Simulation summary

Calculations on Hf3Nb3Sn2 (R32, no. 155) with r2SCAN yield a crystallographic density Dx of 10.87 g/cm3, an energy relative to the most stable decomposition products of 71 meV atom⁻¹, a crystal binding energy relative to isolated atoms of 5.82 eV atom⁻¹ and a density of states at the Fermi energy of 1.26 per eV per atom.

Calculations on BaLaRh2Si2 (P4mm, no. 99) with r²SCAN+rVV10 yield a net magnetic moment μ of 0.00 μ_B/atom.